Calculated properties

compound, space group, case, method, result
ScAlGe (1 0 0) surface, Cmcm, 9.8 Å thick, DFT-r2SCAN, surface energy 1.3 J/m²
HfZr₂TiSe₈, P3m1, "tellurium substitutional on selenium (site 7 of 8), substitution level 1/32", HSE06+D3(BJ), substitution energy 1.0 eV